{"formula": "ordered Ta0.25Nb0.75N", "sg": "P-6m2", "case": "(10-10) in-plane biaxial strain of +1.5%, no out-of-plane cell relaxation", "xc": "PBEsol", "density of states within about 0.2 eV of the Fermi level [states/eV per atom]": 0.199, "energy relative to the unstrained cell [meV/atom]": 11.54, "mean in-plane stress, positive in tension [GPa]": 11.63}
{"formula": "ordered ZrS1.5Te0.5", "sg": "P3m1", "case": "cell parameters taken from Sn2S3Te", "xc": "vdW-DF-C09", "remark": "doubtful", "density of states within about 0.2 eV of the Fermi level [states/eV per atom]": 0.157}
{"formula": "HgLi3", "sg": "Pm-3m", "xc": "vdW-DF-cx", "density of states within about 0.2 eV of the Fermi level [states/eV per atom]": 0.372, "mean Fermi velocity [10⁵ m/s]": 8.199}
{"formula": "MoNbSe4", "sg": "P-6m2", "xc": "r2SCAN+rVV10", "density of states within about 0.2 eV of the Fermi level [states/eV per atom]": 0.442}
{"formula": "BiPtLa", "sg": "P-6m2", "case": "pressure: 2 GPa", "xc": "PBEsol", "density of states within about 0.2 eV of the Fermi level [states/eV per atom]": 0.542, "mean Fermi velocity [10⁵ m/s]": 4.003}
{"formula": "NiIr2CoSi4", "sg": "Pm", "xc": "LDA", "density of states within about 0.2 eV of the Fermi level [states/eV per atom]": 0.306}
{"formula": "BaYAgCuO5", "sg": "P4mm", "case": "-0.5% biaxial strain in the (001) plane", "xc": "PBE", "remark": "doubtful", "density of states within about 0.2 eV of the Fermi level [states/eV per atom]": 0.450}
{"formula": "In2CdGeO6", "sg": "P-6m2", "xc": "PBEsol", "density of states within about 0.2 eV of the Fermi level [states/eV per atom]": 0.087}